With r²SCAN+rVV10, we obtain for trigonal Zr3Cd2Bi2S11 (P-3m1, no. 164) (metal: Al, role: anode) an average potential for aluminum uptake down to 0.05 V of 0.42 V, an Al storage capacity down to 0.05 V of 338 mAh/g and a ΔV/V0 after Al uptake to a lower cutoff of 0.05 V of 12 %. Calculations on orthorhombic IrNa2As (Cmcm, no. 63) with r2SCAN meta-GGA yield a ρ of 6.23 g cm⁻³, a decomposition energy (negative if stable) of 167 meV per atom, a cohesion energy of 3.31 eV atom⁻¹ and a DOS at the Fermi level of 0.19 per eV per atom. With r²SCAN+rVV10, we obtain for trigonal SnK2TeO6 (P-31c, no. 163) a ρ of 4.53 g cm⁻³ and a cohesion energy of 4.23 eV atom⁻¹. With r2SCAN meta-GGA, we obtain for tetragonal Co2MgY2 (P4/mbm, no. 127) a maximum atomic magnetic moment μ_max of 1.51 μB, a magnetization of 0.00 T, a Fermi-level spin polarization magnitude of 0.0 % and an energy gain of the FM state over the most stable alternative spin configuration of -12.6 meV per magnetic atom. Calculations on orthorhombic Cr2VSi6 (C222, no. 21) with DFT (PBE) yield a net spin moment of 0.00 μB/atom. Calculations on Li3LuF6 (R-3) with r2SCAN meta-GGA yield an atomic volume of 11.2 Å³/atom. With r2SCAN meta-GGA, we obtain for orthorhombic SnCaO3 (Pnma, no. 62) a ΔEf of -2.50 eV atom⁻¹. Calculations on tetragonal Tl5Se2I (I4/mcm, no. 140) with r²SCAN+rVV10 yield an atomic volume of 31.8 Å³/atom. With r²SCAN+U, we obtain for monoclinic MoK2F6 (C2/m, no. 12) a ΔEf of -2.95 eV atom⁻¹. With r2SCAN meta-GGA, we obtain for orthorhombic GaAu2BS4 (I222, no. 23) a ΔEf of -0.41 eV atom⁻¹. With r²SCAN+rVV10, we obtain for monoclinic Th2PbO5 (C2/m, no. 12) a net spin moment of 0.00 μB/atom. With r2SCAN meta-GGA, we obtain for rhombohedral UBaO4 (R-3m, no. 166) a ρ of 8.12 g cm⁻³, a decomposition energy (negative if stable) of 79 meV per atom and a cohesion energy of 6.51 eV atom⁻¹. As measured, UBaO4 (orthorhombic, Pbcm) has a density of 7.56 g/cm³ (298 K). Calculations on Y2CoGa8 (P4/mmm) with r2SCAN meta-GGA yield a ρ of 6.77 g cm⁻³, a decomposition energy (negative if stable) of 20 meV per atom, a cohesion energy of 3.72 eV atom⁻¹ and a DOS at the Fermi level of 0.33 per eV per atom. With r2SCAN meta-GGA, we obtain for tetragonal InBa3Se4Cl (I4/mcm, no. 140) a ρ of 5.18 g cm⁻³, a decomposition energy (negative if stable) of 10 meV per atom and a cohesion energy of 4.25 eV atom⁻¹. With r²SCAN+rVV10, we obtain for LuCuTe2 (R3m) a ΔEf of -0.97 eV atom⁻¹. Calculations on monoclinic BiTlK2Cl6 (P2_1/c, no. 14) with r²SCAN+rVV10 yield a ΔEf of -1.68 eV atom⁻¹. With r2SCAN meta-GGA, we obtain for tetragonal MoBe2ZnN4 (I-4, no. 82) an atomic volume of 9.8 Å³/atom. With r²SCAN+U, we obtain for monoclinic Mn3SiO8 (P2, no. 3) an atomic volume of 8.8 Å³/atom. With DFT (PBE), we obtain for scheelite-type WSrO4 a theoretical direct band gap of 4.45 eV. With r2SCAN meta-GGA, we obtain for tetragonal FeAgBa2O4 (P4/mmm, no. 123) a maximum atomic magnetic moment μ_max of 3.77 μB, a magnetization of 0.00 T and an energy gain of the FM state over the most stable alternative spin configuration of -220.6 meV per magnetic atom. Calculations on tetragonal VCrLiF6 (P4_2nm, no. 102) with r²SCAN+U yield a theoretical band gap of 1.14 eV. With r2SCAN meta-GGA, we obtain for monoclinic Al2YLa (P2_1/m, no. 11) a maximum atomic magnetic moment μ_max of 0.10 μB, a magnetization of 0.06 T, a Fermi-level spin polarization magnitude of 17 % and an energy gain of the FM state over the most stable alternative spin configuration of 10 meV per magnetic atom. With r2SCAN meta-GGA, we obtain for rhombohedral CrVB4 (R3m, no. 160) an atomic volume of 8.1 Å³/atom. With an optimally tuned hybrid (PBE-based), we obtain for orthorhombic CuY2KS4 (Cmcm, no. 63) a short-range HFX fraction αSR (tuned) of 33.8 % and a spread of the WF selected for tuning of 2.20 Å². With DFT (PBE), we obtain for orthorhombic NbLiCs2S4 (Fddd, no. 70) a ΔEf of -1.30 eV atom⁻¹. With r2SCAN meta-GGA, we obtain for tetragonal OsInO4 (I4_1md, no. 109) a maximum atomic magnetic moment μ_max of 1.16 μB and a magnetization of 0.00 T. Calculations on LiFe2RuO6 (R3) with r²SCAN+rVV10 yield a ΔEf of -1.60 eV atom⁻¹. Calculations on szomolnokite (FeSO4·H2O) (C2/c) (element: Fe) with r²SCAN+U+V (U and V by linear response) yield a maximum local magnetic moment (r2SCAN+U+V) of 3.51 μB. With r²SCAN+D4, we obtain for orthorhombic PClF2 (Pnma, no. 62) a ρ of 2.07 g cm⁻³ and a decomposition energy (negative if stable) of 51 meV per atom. With r2SCAN meta-GGA, we obtain for MnPdHg8 (I4mm) an atomic volume of 24.4 Å³/atom. With r²SCAN+rVV10, we obtain for monoclinic Be3O4BBr (C2, no. 5) a ΔEf of -2.54 eV atom⁻¹. Calculations on Ag2PtCl6 (P-31m) with DFT-LDA yield a ρ of 5.62 g cm⁻³.